[OFR2] ScAlSi2 (P-3m1): average volume per atom = 18 Å³/atom
[PBEsol] ordered Fe2In0.5Ga0.5N (P-6m2): average volume per atom = 11 Å³/atom